With SevenNet-l3i5 (machine-learned potential), we obtain for Ta4CuNi2 [Cmmm] a shear modulus (Hill average) of 62.48 GPa, a Young's modulus (Hill average) of 171.1 GPa, a highest zone-centre vibration of the computed cell of 312.1 cm⁻¹, an energy of mixing from Ta4Cu3 and Ta4Ni3 in the P6/mmm structure of -10.05 meV/atom, a Poisson's ratio (Hill average) of 0.369 and a longitudinal speed of sound in a polycrystal of 4.585 km/s. Calculations on Cl2 Co1 F4 Sn1 [P-1, triclinic] with PBEsol yield a shear modulus (Hill average) of 18.00 GPa, a Young's modulus (Hill average) of 43.76 GPa, a highest zone-centre vibration of the computed cell of 464.0 cm⁻¹, a largest spin moment on one atom of 2.552 μB, an energy of mixing from CoSnF6 and CoSnCl6 in the R-3 structure of 46.00 meV/atom and a Poisson's ratio (Hill average) of 0.216.